DFT results

| compound | symmetry | functional | result |
|---|---|---|---|
| Pd5HgSe | P4/mmm, #123 | GGA-PBEsol | ratio of the highest to the lowest resistivity by direction 1.28; phonon-limited resistivity at 300 K along the best direction 18.47 μΩ cm; resistivity at 300 K of a square wire 8 nm wide 47.6 μΩ cm; Drude lifetime of the electrons at 300 K 25.3 fs; plasma energy in PBEsol 2.99 eV; phonon-limited resistivity at 77 K by Ziman's formula 4.05 μΩ cm |
| SrPdP | P63/mmc | GGA-PBEsol | ratio of the highest to the lowest resistivity by direction 23.42; phonon-limited resistivity at 300 K along the best direction 19.29 μΩ cm; resistivity at 300 K of a square wire 8 nm wide 28.2 μΩ cm |
| PtHg2 | P4/mmm, #123 | GGA-PBEsol | ratio of the highest to the lowest resistivity by direction 1.80; phonon-limited resistivity at 300 K along the best direction 6.98 μΩ cm; resistivity at 300 K of a square wire 8 nm wide 20.0 μΩ cm; Drude lifetime of the electrons at 300 K 14.5 fs; plasma energy in PBEsol 6.41 eV; phonon-limited resistivity at 77 K by Ziman's formula 1.88 μΩ cm |
| LaCoGe2 | Cmcm, #63 | GGA-PBEsol | ratio of the highest to the lowest resistivity by direction 4.70; phonon-limited resistivity at 300 K along the best direction 18.26 μΩ cm; resistivity at 300 K of a square wire 8 nm wide 26.8 μΩ cm |
| La2PI2 | P-3m1, #164 | GGA-PBEsol | ratio of the highest to the lowest resistivity by direction 43.04; phonon-limited resistivity at 300 K along the best direction 28.07 μΩ cm; resistivity at 300 K of a square wire 8 nm wide 46.3 μΩ cm; Drude lifetime of the electrons at 300 K 16.5 fs; plasma energy in PBEsol 2.67 eV; phonon-limited resistivity at 77 K by Ziman's formula 7.32 μΩ cm |
| Ba2Sb | I4/mmm | GGA-PBEsol | ratio of the highest to the lowest resistivity by direction 14.61; phonon-limited resistivity at 300 K along the best direction 96.81 μΩ cm; resistivity at 300 K of a square wire 8 nm wide 120.5 μΩ cm; Drude lifetime of the electrons at 300 K 6.7 fs; plasma energy in PBEsol 2.28 eV; phonon-limited resistivity at 77 K by Ziman's formula 33.03 μΩ cm |
| Zr2PbC | P63/mmc | GGA-PBEsol | ratio of the highest to the lowest resistivity by direction 3.00; phonon-limited resistivity at 300 K along the best direction 13.93 μΩ cm; resistivity at 300 K of a square wire 8 nm wide 23.9 μΩ cm; Drude lifetime of the electrons at 300 K 11.9 fs; plasma energy in PBEsol 4.80 eV; phonon-limited resistivity at 77 K by Ziman's formula 2.74 μΩ cm |
| FeSi-type ReSi | - | GGA-PBEsol | ratio of the highest to the lowest resistivity by direction 1.00; phonon-limited resistivity at 300 K along the best direction 61.33 μΩ cm; resistivity at 300 K of a square wire 8 nm wide 77.0 μΩ cm |